DFT results

An O atom (bonded to 1 Ga and 2 Zn; 3.44 Å from the defect) at an O vacancy (charge 0; the missing O was bonded to 1 In and 2 Ga; nearest metals Ga at 1.6 Å, In at 1.7 Å, Ga at 2.8 Å, Ga at 3.2 Å and Ga at 3.6 Å) in amorphous In-Ga-Zn-O (In:Ga:Zn = 2:3:1) was studied in LAK on r2SCAN geometries (remark: such values missed their lab check; a learned potential made the glass; includes a lasting rearrangement of the glass), where its quadrupole coupling C_Q of ¹⁷O equals 3.54 MHz. Within LAK on r2SCAN geometries, an O atom (neighbours Ga at 1.84 Å (which has 4 O), Ga at 1.90 Å (5 O), Ga at 1.94 Å (4 O); 1.95 Å from the defect) at an O vacancy with one H 4.0 Å away (charge +1; as H on metal; the missing O was bonded to 3 Ga; the metals nearest to the vacant site are Ga at 1.7 Å, Ga at 2.1 Å, Ga at 2.4 Å, Ga at 3.0 Å and Ga at 3.4 Å) in amorphous GaZnO_x (Ga/Zn = 5/1) (remark: such values missed their lab check; a learned potential made the glass; includes a lasting rearrangement of the glass) is found to have a quadrupole coupling C_Q of ¹⁷O of 3.82 MHz and a field-gradient asymmetry η of 0.70. An O atom (bonded to 3 Ga; 2.64 Å from the defect) at an O vacancy (charge +2; the missing O was bonded to 2 Ga; nearest metals Ga at 2.2 Å, Ga at 2.7 Å, Ga at 2.9 Å, In at 3.4 Å and In at 3.5 Å) in amorphous InGaO_x (In/Ga = 1/2) was studied in LAK on r2SCAN geometries (remark: such values missed their lab check; a learned potential made the glass), where its quadrupole coupling C_Q of ¹⁷O equals 4.81 MHz. An O atom (bonded to 1 In and 3 Zn; 2.35 Å from the defect) at an O vacancy with one H 2.1 Å away (charge -1; as H on metal; the missing O was bonded to 2 In and 2 Zn; the metals nearest to the vacant site are Zn at 1.7 Å, In at 2.0 Å, Zn at 2.3 Å, In at 2.6 Å and Zn at 2.6 Å) in amorphous In-Zn oxide (In:Zn = 1:3) was studied in HSE06 on r2SCAN geometries (remark: such values missed their lab check; a learned potential made the glass; it may ionize in a larger cell; metals trap two of the electrons, and in HSE06 such forms are almost never as stable as charge +1), where its quadrupole coupling C_Q of ¹⁷O equals 2.47 MHz. Within r2SCAN meta-GGA, an O atom (bonded to 3 In and 1 Zn; 2.55 Å from the defect) at an O vacancy holding two H (charge 0; as two H on metals; the missing O was bonded to 2 In and 1 Ga; nearest metals Ga at 2.0 Å, In at 2.0 Å, In at 2.2 Å, Ga at 3.2 Å and Ga at 3.4 Å) in amorphous In-Ga-Zn-O (In:Ga:Zn = 3:2:1) (remark: such values missed their lab check; a learned potential made the glass; the sign means little, as η is near 1) is found to have a quadrupole coupling C_Q of ¹⁷O of 1.37 MHz and a field-gradient asymmetry η of 0.93. An O atom (bonded to 1 In, 2 Ga and 1 Zn; to 1 In, 1 Ga and 1 Zn without the defect; 3.44 Å from the defect) at an O vacancy holding one H (charge -1; as H on metal; the missing O was bonded to 2 Ga; nearest metals Ga at 1.9 Å, Ga at 2.3 Å, Zn at 2.6 Å, Ga at 2.9 Å and Zn at 3.0 Å) in amorphous In-Ga-Zn-O (In:Ga:Zn = 1:4:1) was studied in r2SCAN meta-GGA (remark: such values missed their lab check; a learned potential made the glass; metals trap two of the electrons, and in HSE06 such forms are almost never as stable as charge +1), where its quadrupole coupling C_Q of ¹⁷O equals -1.68 MHz and its field-gradient asymmetry η equals 0.88. An O atom (bonded to 3 In at 2.03 to 2.13 Å) (the higher in coupling of 2 such) in amorphous In-Ga-Zn-O (In:Ga:Zn = 4:1:1) (pristine, quenched model 7) was studied in LAK on r2SCAN geometries (remark: such values missed their lab check; a learned potential made the glass), where its quadrupole coupling C_Q of ¹⁷O equals 5.33 MHz. Within r2SCAN meta-GGA, an O atom (bonded to 3 In and 1 Zn; 3.20 Å from the defect) at an O vacancy (charge 0; the missing O was bonded to 3 In and 1 Zn; nearest metals In at 1.7 Å, In at 2.2 Å, Zn at 2.3 Å, In at 2.7 Å and Zn at 3.4 Å) in amorphous InZnO_x (In/Zn = 2/1) (remark: such values missed their lab check; a learned potential made the glass; it may ionize in a larger cell) is found to have a quadrupole coupling C_Q of ¹⁷O of -2.40 MHz and a field-gradient asymmetry η of 0.52. Within r2SCAN meta-GGA, an O atom (bonded to 1 Ga and 2 Zn; to 2 Ga and 1 Zn without the defect; 3.28 Å from the defect) at an O vacancy holding two H (charge 0; as two H on metals; the missing O was bonded to 2 Ga and 1 Zn; nearest metals Ga at 1.8 Å, Zn at 2.0 Å, Zn at 3.0 Å, Zn at 3.1 Å and Ga at 3.2 Å) in amorphous GaZnO_x (Ga/Zn = 1/1) (remark: such values missed their lab check; a learned potential made the glass; includes a lasting rearrangement of the glass) is found to have a quadrupole coupling C_Q of ¹⁷O of -4.97 MHz and a field-gradient asymmetry η of 0.74. An O atom (bonded to 3 Ga at 1.87 to 1.93 Å) (the 2nd highest in coupling of 3 such) in am-Ga2O3 (pristine, quenched model 8) was studied in LAK on r2SCAN geometries (remark: such values missed their lab check; a learned potential made the glass), where its quadrupole coupling C_Q of ¹⁷O equals 3.37 MHz. An O atom (bonded to 2 Ga and 1 Zn; 3.98 Å from the defect) at an O vacancy (charge +2; the missing O was bonded to 2 Ga and 1 Zn; nearest metals Zn at 2.8 Å, Ga at 2.9 Å, Ga at 3.0 Å, Zn at 3.0 Å and Ga at 3.3 Å) in amorphous GaZnO_x (Ga/Zn = 1/2) was studied in HSE06 on r2SCAN geometries (remark: such values missed their lab check; a learned potential made the glass; includes a lasting rearrangement of the glass), where its quadrupole coupling C_Q of ¹⁷O equals 5.82 MHz. Within LAK on r2SCAN geometries, an O atom (bonded to 2 In and 1 Zn at 1.86 to 2.09 Å) in amorphous In-Ga-Zn-O (In:Ga:Zn = 1:3:2) (pristine, quenched model 6) (remark: such values missed their lab check; a learned potential made the glass) is found to have a quadrupole coupling C_Q of ¹⁷O of 3.85 MHz. Within HSE06 on r2SCAN geometries, an O atom (bonded to 1 Ga and 3 Zn; 2.79 Å from the defect) at an O vacancy holding one H (charge -1; as H on metal; the missing O was bonded to 2 Ga and 1 Zn; nearest metals Ga at 1.4 Å, Ga at 1.6 Å, Zn at 1.7 Å, Zn at 3.2 Å and Zn at 3.3 Å) in amorphous GaZnO_x (Ga/Zn = 1/5) (remark: such values missed their lab check; a learned potential made the glass; it may ionize in a larger cell; metals trap two of the electrons, and in HSE06 such forms are almost never as stable as charge +1) is found to have a quadrupole coupling C_Q of ¹⁷O of 3.26 MHz. Within LAK on r2SCAN geometries, an O atom (bonded to 2 Ga and 1 Zn at 1.81 to 2.03 Å) in amorphous GaZnO_x (Ga/Zn = 2/1) (pristine, quenched model 7) (remark: such values missed their lab check; a learned potential made the glass) is found to have a quadrupole coupling C_Q of ¹⁷O of -4.08 MHz. Within HSE06 on r2SCAN geometries, an O atom (bonded to 4 In; 3.57 Å from the defect) at interstitial H (charge +1; as a hydroxyl; nearest metals In at 2.5 Å, Ga at 2.6 Å, In at 2.6 Å, Ga at 2.8 Å and In at 2.8 Å) in amorphous InGaO_x (In/Ga = 2/1) (remark: such values missed their lab check; a learned potential made the glass) is found to have a quadrupole coupling C_Q of ¹⁷O of -3.13 MHz. An O atom (bonded to 1 In and 2 Ga; 3.95 Å from the defect) at interstitial H (charge +1; as a hydroxyl; nearest metals In at 2.5 Å, Ga at 2.5 Å, Ga at 2.7 Å, Ga at 3.1 Å and Ga at 3.1 Å) in amorphous InGaO_x (In/Ga = 1/1) was studied in HSE06 on r2SCAN geometries (remark: such values missed their lab check; a learned potential made the glass; includes a lasting rearrangement of the glass), where its quadrupole coupling C_Q of ¹⁷O equals 5.27 MHz. An O atom (bonded to 3 In and 1 Zn; 3.26 Å from the defect) at an O vacancy holding one H (charge +1; as H on metal; the missing O was bonded to 1 Ga and 3 Zn; nearest metals Zn at 2.0 Å, Zn at 2.2 Å, Ga at 2.3 Å, Zn at 2.7 Å and Zn at 3.3 Å) in amorphous In-Ga-Zn-O (In:Ga:Zn = 2:1:2) was studied in LAK on r2SCAN geometries (remark: such values missed their lab check; a learned potential made the glass), where its quadrupole coupling C_Q of ¹⁷O equals -1.85 MHz. Within LAK on r2SCAN geometries, an O atom (bonded to 3 In and 1 Zn at 2.03 to 2.24 Å) in amorphous In-Zn oxide (In:Zn = 5:1) (defect-free, quenched sample 7) (remark: such values missed their lab check; a learned potential made the glass) is found to have a quadrupole coupling C_Q of ¹⁷O of 2.59 MHz. An O atom (bonded to 3 In and 1 Zn; to 2 In and 2 Zn without the defect; 3.67 Å from the defect) at interstitial H (charge -1; as a hydroxyl; nearest metals Zn at 2.4 Å, Zn at 2.5 Å, Zn at 2.5 Å, Zn at 2.5 Å and In at 3.1 Å) in amorphous InZnO_x (In/Zn = 1/2) was studied in r2SCAN meta-GGA (remark: such values missed their lab check; a learned potential made the glass; it may ionize in a larger cell; metals trap two of the electrons, and in HSE06 such forms are almost never as stable as charge +1; includes a lasting rearrangement of the glass), where its quadrupole coupling C_Q of ¹⁷O equals -1.71 MHz and its field-gradient asymmetry η equals 0.37. An O atom (bonded to 1 In, 1 Ga and 2 Zn; 2.51 Å from the defect) at an O vacancy holding one H (charge -1; as H on metal; the missing O was bonded to 1 In, 1 Ga and 1 Zn; nearest metals Zn at 1.5 Å, In at 2.1 Å, Ga at 2.5 Å, Zn at 3.3 Å and Zn at 3.4 Å) in amorphous In-Ga-Zn-O (In:Ga:Zn = 5:1:3) was studied in r2SCAN meta-GGA (remark: such values missed their lab check; a learned potential made the glass; it may ionize in a larger cell; metals trap two of the electrons, and in HSE06 such forms are almost never as stable as charge +1; the sign means little, as η is near 1), where its quadrupole coupling C_Q of ¹⁷O equals 1.59 MHz and its field-gradient asymmetry η equals 0.94. Within LAK on r2SCAN geometries, an O atom (bonded to 3 In and 1 Zn at 2.01 to 2.23 Å) in amorphous InGaZnO4 cooled from the melt at 3 K/ps (pristine, quenched model 6) (remark: such values missed their lab check; a learned potential made the glass) is found to have a quadrupole coupling C_Q of ¹⁷O of 2.43 MHz. Within HSE06 on r2SCAN geometries, an O atom (bonded to 3 In and 1 Ga; 3.35 Å from the defect) at an O vacancy (charge +2; the missing O was bonded to 2 In and 1 Ga; nearest metals In at 2.3 Å, Ga at 2.3 Å, In at 2.4 Å, Ga at 3.2 Å and In at 3.4 Å) in amorphous In-Ga oxide (In:Ga = 3:1) (remark: such values missed their lab check; a learned potential made the glass; includes a lasting rearrangement of the glass) is found to have a quadrupole coupling C_Q of ¹⁷O of -2.95 MHz. Within HSE06 on r2SCAN geometries, an O atom (bonded to 1 In and 2 Ga; 2.61 Å from the defect) at interstitial H (charge -1; as H on metal; nearest metals In at 1.8 Å, Ga at 2.5 Å, Ga at 2.7 Å, Ga at 2.9 Å and Ga at 3.0 Å) in amorphous InGaO_x (In/Ga = 1/5) (remark: such values missed their lab check; a learned potential made the glass; usually not the lowest form at this charge) is found to have a quadrupole coupling C_Q of ¹⁷O of 5.96 MHz. An O atom (bonded to 4 Zn; 3.08 Å from the defect) at an O vacancy (charge 0; the missing O was bonded to 1 In and 3 Zn; nearest metals Zn at 1.7 Å, In at 1.8 Å, Zn at 2.1 Å, Zn at 2.2 Å and Zn at 3.2 Å) in amorphous InZnO_x (In/Zn = 1/5) was studied in HSE06 on r2SCAN geometries (remark: such values missed their lab check; a learned potential made the glass; includes a lasting rearrangement of the glass), where its quadrupole coupling C_Q of ¹⁷O equals -2.37 MHz. Within LAK on r2SCAN geometries, an O atom (bonded to 1 Ga and 3 Zn; 3.18 Å from the defect) at an O vacancy (charge +2; the missing O was bonded to 1 Ga and 3 Zn; nearest metals Zn at 2.3 Å, Zn at 2.5 Å, Zn at 2.6 Å, Ga at 2.8 Å and Zn at 3.2 Å) in amorphous In-Ga-Zn-O (In:Ga:Zn = 1:3:6) (remark: such values missed their lab check; a learned potential made the glass; includes a lasting rearrangement of the glass) is found to have a quadrupole coupling C_Q of ¹⁷O of -3.23 MHz. An O atom (bonded to 2 In and 2 Zn; to 2 In and 1 Zn without the defect; 3.46 Å from the defect) at an O vacancy with one H 3.8 Å away (charge -1; as H on metal; the missing O was bonded to 1 In, 1 Ga and 2 Zn; the metals nearest to the vacant site are Zn at 1.6 Å, In at 1.6 Å, Zn at 2.1 Å, Zn at 2.4 Å and Ga at 2.9 Å) in amorphous In-Ga-Zn-O (In:Ga:Zn = 1:1:4) was studied in HSE06 on r2SCAN geometries (remark: such values missed their lab check; a learned potential made the glass; it may ionize in a larger cell; metals trap two of the electrons, and in HSE06 such forms are almost never as stable as charge +1; the sign means little, as η is near 1), where its quadrupole coupling C_Q of ¹⁷O equals 1.53 MHz.